Computed values

crystal; symmetry; case; theory; remark; ⁹¹Zr quadrupole coupling constant CQ [MHz]; N↑ − N↓ in the atom's Voronoi cell [electrons]
monoclinic ZrO2; P21/c; Ge on Zr's site next to Si on Zr's site, charge -1, spin 1/2, about C1 symmetry, nucleus: Zr with 7 O at 2.05 to 2.27 Å, 3.64 Å from the atom with the most spin; DD-PBE0 on HSE06 geometries; this charge is never the stable one; -20.2; 0.009